Simulation summary

Be-doped rock-salt SrO (1 Be replacing Sr in 16 formula units), relaxed to zero stress, R3m symmetry, referred to the pseudocubic cell with a ≤ b ≤ c / r2SCAN+rVV10 (remark: not checked against measurements; includes local shifts around the defects) / avg. Sr polar shift ∥ a 0.040 Å / polar displacement parallel to b averaged over strontium sites 0.040 Å / average polar displacement of Sr along c 0.040 Å / ionic polarisation using formal charges 13.3 μC/cm2